Computed values

MnNi3Sc2 (space group No. 65)
functional: optB88-vdW
calculated bandgap: 0.0 eV

Cl4H2Sn2 (space group No. 14)
functional: HSE06 hybrid DFT
calculated bandgap: 4.4 eV

C2Nb (space group No. 191)
functional: HSEsol
calculated bandgap: 0.0 eV

CGe6Si3 (space group No. 160), +1.2% biaxial strain parallel to (0001)
functional: r2SCAN meta-GGA
calculated bandgap: 0.0 eV

CaGaPt2Zn (space group No. 129)
functional: GGA-PBEsol
calculated bandgap: 0.0 eV

C10H12N2O4 (space group No. 2)
functional: r2SCAN+D3(BJ)-ATM
calculated bandgap: 4.5 eV

Cr5Cu (space group No. 123)
functional: BLYP
calculated bandgap: 0.0 eV

HZnOF (space group Pmn21)
functional: SCAN0
calculated bandgap: 5.8 eV
measured: HZnOF (Pna21): optical gap 3.25 eV (298 K, indirect transition assumed in Tauc analysis, UV-Vis Tauc plot)